Calculations on one Si atom replacing C in the vicinity of the SiO2/4H-SiC(11-20) interface (in 4H-SiC, 3.7 Å from interface 2, site coordinated by 4 Si) with HSE (remark: one site in one model; a metastable level; includes a wider rearrangement of the stack; not converged with the cell's size; its depth differs with its charge; this method missed its lab check) yield a thermodynamic transition level ε(+2/+1) relative to the 4H-SiC valence band maximum of 2.11 eV, a thermodynamic charge-transition level ε(+2/+1) below the conduction-band minimum of 4H-SiC of 1.03 eV, a (+2/+1) charge transition level above the a-SiO2 VBM of 4.23 eV and a separation between the amorphous SiO2 conduction-band edge and the +2/+1 trap level, EC − Et of 3.25 eV.
With r²SCAN, we obtain for a near-interface O vacancy in Al2O3/4H-SiC(0001) (Al2O3/4H-SiC interface #2 (C-face, (000-1)), 4.3 Å on the amorphous Al2O3 side, bonded to 3 Al) (remark: one site in one model; a metastable level in HSE06; not converged with the cell's size; a lower structure may be missing; the same calculation in HSE06 missed its lab check) a thermodynamic transition level ε(+2/+1) relative to the 4H-SiC valence band maximum of 1.02 eV.